Calculated properties

With r2SCAN, under hydrostatic pressure, we obtain for beta-quartz silica a bulk modulus from hydrostatic compression of 145 GPa.

With r2SCAN+rVV10, under hydrostatic pressure, we obtain for Fr2 Te1 (space group Fm-3m) a bulk modulus from hydrostatic compression of 12 GPa.